{"compound": "amorphous HfO2 with 6.7 OH per nm²", "system": "reaction O-H* + HfI4 → O-HfI3* + HI at a full inhibitor layer of ethanol (bound by EtOH + OH* → C2H5O* + H2O; 5.9 per nm²), less one molecule per cell,, 1.19 nm² cell", "method": "ωB97M-V//r2SCAN+rVV10", "remark": "not checked against measurements; a lower path may exist; an unconfirmed saddle; one patch of a glass that a learned potential made", "transition-state level, with the zero of energy at the separated reactants [eV]": 0.48, "ETS − EIS, with the adsorbed state as initial state (IS) [eV]": 1.41, "transition-state energy difference between the inhibited and uninhibited surfaces (inhibited − uninhibited, each at its best site) [eV]": 2.74}
{"compound": "interstitial H in amorphous In-Ga-Zn-O with an In:Ga:Zn atomic ratio of 5:1:3", "system": "independent structural model 2 with 168 atoms", "method": "DD-PBE0", "remark": "a learned potential made the glass; not checked against measurements", "position of the (+1/-1) defect level below the bottom of the conduction band (energetically most favourable site for each charge, hydride centres only at -1) [eV]": -0.69, "energy of the conduction band minimum relative to the (+1/-1) transition level, between each charge state's most favourable site [eV]": -0.51}
{"compound": "alpha-quartz silica", "system": "P–O defect pair (P_Si–O_i), charge -1, atom: O with 1 P at 1.58 Å and 1 Si at 1.84 Å, part of the defect", "method": "PBEsol ΔSCF on r2SCAN geometries", "remark": "such values missed their lab check", "binding-energy shift of the O 1s photoemission peak from its position in the defect-free material [eV]": -2.18}
{"compound": "CF3⁻ + In DEA channel of gaseous In(CF3)", "method": "CCSD(T)//ωB97X-D3(BJ)", "remark": "not checked against measurements", "0 K thermochemical limit for the reaction [eV]": 0.70}
{"compound": "a free-standing (111) film of 5 cation layers cut from polar orthorhombic (Pca21) Hf0.5Zr0.5O2", "system": "polar axis c, Hf and Zr in alternate planes, with 1 HCl taken up on each face per 45 Å² cell", "method": "r2SCAN+rVV10", "remark": "not checked against measurements; sensitive to the arrangement of H; the k-mesh can miss a band edge", "ionisation energy of the positively polarised face [eV]": 6.25, "ionisation energy I of the surface with negative bound charge [eV]": 7.84, "electron affinity of the positive polar surface [eV]": 3.30, "electron affinity of the negative polar surface [eV]": 4.90, "calculated band gap (counting any surface states) [eV]": 2.95}
{"compound": "CH2CHCH adsorbed on Si-terminated t-WSi2(112)", "method": "rev-vdW-DF2", "remark": "this method missed its lab check", "formation energy w.r.t. CH4(g) + H2(g) [eV]": 2.29}
{"compound": "ZrO2 (zirconia)", "space_group": "Pca21, No. 29", "system": "interstitial Si (Si_i)", "method": "DFT-r2SCAN", "remark": "this charge state isn't settled", "r_min(Si–O), charge state q = -1 [angstrom]": 1.74, "r_min(Si–O), charge state q = -2 [angstrom]": 1.78}
{"compound": "B-tantalum pentoxide", "space_group": "C2/c, No. 15", "system": "W incorporated on the Ta sublattice (W_Ta)", "method": "r2SCAN with HSE06 band edges", "remark": "spin-orbit coupling matters here, and is left out; less sure for a partly filled d or f shell; a charge may not be stable; the host's gap is unsure", "ε(0/-) − Ev [eV]": 4.03, "Ec − ε(0/-) [eV]": 0.71, "ε(-/2-) − Ev [eV]": 4.24, "Ec − ε(-/2-) [eV]": 0.50, "ε(2-/3-) − Ev [eV]": 4.55, "Ec − ε(2-/3-) [eV]": 0.19}
{"compound": "β-silicon nitride", "space_group": "P63/m, No. 176", "system": "interstitial Fe (Fe_i), defect density 1e20 cm-3, +1 charge state, 3 unpaired spins, electron-phonon scattering not included", "method": "r2SCAN + T-matrix and Boltzmann transport", "remark": "this method missed its lab check on dopants that give free carriers; the defect's scattering is probably a little low; leaves out scattering by the defect's spin or reorientation; this method makes the pure crystal's conductivity far too high", "mean inverse phonon lifetime at 2 THz from defect-induced force-constant changes alone [ns⁻¹]": 0.18, "mean inverse phonon lifetime at 3 THz from defect-induced force-constant changes alone [ns⁻¹]": 2.5, "mean inverse phonon lifetime at 4 THz from defect-induced force-constant changes alone [ns⁻¹]": 2.1, "mean inverse phonon lifetime at 6 THz from defect-induced force-constant changes alone [ns⁻¹]": 6.9, "mean inverse phonon lifetime at 8 THz from defect-induced force-constant changes alone [ns⁻¹]": 16, "mean inverse phonon lifetime at 12 THz from defect-induced force-constant changes alone [ns⁻¹]": 30}
{"compound": "loss of the cyclic CCHCHCHCHCH ligand from adsorbed Mo(cyclo-CCHCHCHCHCH) to the Mo(321) surface, leaving Mo*", "method": "harmonic transition-state theory on r2SCAN+rVV10//rev-vdW-DF2", "remark": "the same calculation in rev-vdW-DF2 missed its lab check on barriers; the barrier may be far too high, as the path may not begin at the reactant's lowest pose", "log10 of the forward rate constant in s⁻¹ at 200 °C": -2.2, "log10 of the forward rate constant in s⁻¹ at 300 °C": 0.3, "log10 of the forward rate constant in s⁻¹ at 400 °C": 2.2, "log10 of the reverse rate constant in s⁻¹ at 300 °C, per site at unit coverages": 3.3}
{"compound": "*SiH4 → *SiH3 + *H on NbSi2(10-12) (Si-terminated)", "method": "optB88-vdW//rev-vdW-DF2", "remark": "not checked against measurements", "energy of reaction with all species adsorbed separately [eV]": -0.59}
{"compound": "isolated neutral C–Al diatomic system", "system": "lowest electronic state found, unrestricted calculation", "method": "scalar-relativistic r2SCAN", "remark": "spin-contaminated, so the true ground state's may differ", "net number of unpaired electrons at 1.3 Å": 1, "net number of unpaired electrons at 1.4 Å": 1, "net number of unpaired electrons at 1.5 Å": 1}
{"compound": "aqueous-phase hydrolysis of the Si-N linkage by water in the Si(CH3)(NH2)2-NHSiH3 cluster representing SiCN", "system": "3 additional explicit water molecules, pure water, associative mechanism", "method": "ωB97M-V/SMD//B3LYP-D4", "remark": "this method missed its lab check; the change with temperature is unreliable; ωB97M-V's Si-N barriers are far below those from measured etch rates", "maximum Gibbs energy rise from the reactants or any minimum to a later transition state at 80 °C [kJ mol⁻¹]": 85.9, "log10(k_Eyring/s⁻¹) per bond at 80 °C in pure water": 0.2, "maximum Gibbs energy rise from the reactants or any minimum to a later transition state at 160 °C [kJ mol⁻¹]": 99.7, "log10(k_Eyring/s⁻¹) per bond at 160 °C in pure water": 0.9}
{"compound": "AlN(0001) fully covered by NH2 and NH3 in a 3:1 ratio, one per top Al site", "system": "reaction Ru(PhEt)(Et-chd) → Ru(PhEt)* + Et-chd (Ru(PhEt)(Et-chd) = (1-ethyl-1,4-cyclohexadiene)(ethylbenzene)ruthenium), in-plane cell area 1.00 nm²", "method": "r2SCAN+rVV10", "remark": "this method missed its lab check on barriers; a lower path may exist; crowded by its periodic images; from a constrained structure, not a true saddle; the polar slab has an unscreened field", "ETS − EIS, with the adsorbed state as initial state (IS) [eV]": 2.09}
{"compound": "clean TiN(100)", "system": "reaction MoF6 → MoF5* + F* at a full inhibitor layer of 3-hexyne (bound by hexyne → C6H9* + ½ H2; 2.8 per nm²), 1.78 nm² slab cell, gas phase at 10 Pa", "method": "transition-state theory on rev-vdW-DF2//r2SCAN+rVV10", "remark": "not checked against measurements; its electronic state is in doubt; no saddle was found; the product can fall back, so it assumes a further step that takes 1 s; the products lie above the transition state; with estimated vibrations", "log10 of the net rate per site in s⁻¹ at 250 °C, for this reaction in the absence of competing ones": 0.8, "log10 of the net rate per site in s⁻¹ at 400 °C, for this reaction in the absence of competing ones": 0.6, "log10 of the net rate per site in s⁻¹ at 550 °C, for this reaction in the absence of competing ones": 0.5}
{"compound": "gas-phase dissociative electron attachment e⁻ + SnMeBr2 → SnMeBr⁻ + Br", "method": "ωB97M-V//ωB97X-D3(BJ)", "remark": "not checked against measurements", "0 K thermochemical limit for the reaction [eV]": 0.67}
{"compound": "the reaction SiClCH3* → CH3* + SiCl* on Ir(111)", "method": "RPBE//rev-vdW-DF2", "reaction barrier measured from the adsorbed reactant [eV]": 0.65}
{"compound": "perovskite SrTiO3 with 3 La for Sr and 3 Al for Ti in 8 formula units", "system": "one quasi-random cell, stress-free", "method": "DFT-PBEsol", "remark": "not checked against measurements", "ΔEf w.r.t. 0.625 SrTiO3 + 0.375 LaAlO3 (both perovskite) [meV per formula unit]": 34.0}
{"compound": "3C-SiC (F-43m) with Sb on 3.7% of the Si sites (1.8×10²¹ cm⁻³)", "system": "periodic array of neutral dopants, at the undoped r2SCAN lattice, no spin-orbit coupling", "method": "HSE06 on r2SCAN geometries", "remark": "not checked against measurements", "EF − EC (rigid-band approximation, undoped host at the same electron concentration) [eV]": 0.728, "electronic density of states at EF from the undoped band structure, rigidly filled with the same number of conduction electrons [per eV per cm³]": 4.2e+21}
{"compound": "single Ti atom on freestanding pristine graphene", "system": "as adsorbed", "method": "r2SCAN+rVV10", "remark": "this method missed its lab check", "perpendicular distance from the mid-plane of the sheet [angstrom]": 1.89}
{"compound": "surface reaction PO(ads) → O(ads) + P(ads) on Ru(10-15)", "method": "rev-vdW-DF2", "remark": "not checked against measurements", "energy of reaction with all species adsorbed separately [eV]": -0.97}
{"compound": "the gas-phase dissociative ionization e⁻ + SiPhF3 → SiF3⁺ + Ph + 2 e⁻", "method": "r2SCAN-D4//ωB97X-D3(BJ)", "remark": "not checked against measurements", "0 K thermochemical limit for the reaction [eV]": 13.60}
{"compound": "gaseous BH3(NCMe)⁺", "system": "doublet, cation of: (acetonitrile)trihydridoboron", "method": "ωB97X-D3(BJ)", "minimum B–H distance between central atom and ligand [angstrom]": 1.177, "longest center-to-ligand B–H distance [angstrom]": 1.276, "B–N interatomic distance [angstrom]": 1.481, "smallest hydrogen–boron–hydrogen angle [°]": 52, "widest H–B–H angle [°]": 121, "smallest hydrogen–boron–nitrogen angle [°]": 111}
{"compound": "Heusler CuAuZn2", "space_group": "Fm-3m", "system": "r2SCAN structure", "method": "r2SCAN + Boltzmann transport with a constant mean free path", "remark": "this method missed its lab check; the lattice has imaginary phonons at 295 K in one or more functionals", "ordinary Hall coefficient for ωcτ ≪ 1 at 295 K (RH < 0 for electrons) [×10⁻¹⁰ m³/C]": 0.498}